Calculated properties

formula, space group, method, RPA-calculated E_form [eV per atom], cohesive energy in the random-phase approximation [eV per atom]
SnP, I4mm, the RPA on formation and cohesion (on PBE's orbitals), -0.06, 3.29